DFT results

We ran rev-vdW-DF2 on tmm adsorbed on Mo(111) (tmm: trimethylenemethane) and found that its minimum adsorbate–surface C–Mo distance is 2.23 Å and its longest C–C bond in the adsorbed species is 1.46 Å.